Computed values

At the PBEsol level, LaNiGa₃ (space group I4mm) shows a density of states within about 0.2 eV of the Fermi level of 0.496 states/eV per atom. At the PBEsol level, AuAl₈ (space group I4/mmm) ((100) in-plane biaxial strain of -1.5%) shows a density of states within about 0.2 eV of the Fermi level of 0.334 states/eV per atom, an energy relative to the unstrained cell of 4.331 meV/atom and a mean in-plane stress, positive in tension of -2.916 GPa.